| crystal | case | theory | remark | E$_{B}$(Cl 2p3/2) (adsorbate-free surface E$_{vac}$ = 0, calibrated to one experimental line) [eV] |
|---|---|---|---|---|
| a-HfO$_{2}$ with F coverage of 6.7 nm⁻² | Cl atom (bonded to Hf; one of 3 alike) of intact adsorbed HfCl4, adsorption density 0.84 nm⁻² | PBEsol ΔSCF on r²SCAN+rVV10 geometries | its lab check passed, but had no case like this; one small patch, and a learned potential made the glass; the surface is metastable, as it has a lower form; a bond of the surface opens | 204.08 |